First-principles data

transition-state theory on optB88-vdW//r2SCAN+rVV10 (no better than guessing on published processes) predicts that the initial uptake of MoOCl4 with no inhibitor on Rh(111) (clean) vs. a-SiO₂ (4.1 OH nm⁻²) (10 Pa precursor partial pressure) (remark: r2SCAN+rVV10 missed its lab check on sticking probabilities; first steps on ideal surfaces, not a film's selectivity; one patch of a glass that a learned potential made; the slab has a lower form; this approach missed its lab check on selectivity; uptake on Rh(111) may be too high) has a log10 of the uptake rate on Rh(111) over that on SiO2 (250 °C) of 1.1, a log10 of the uptake rate on Rh(111) over that on SiO2 (400 °C) of 1.9 and a log10 of the uptake rate on Rh(111) over that on SiO2 (550 °C) of 2.4.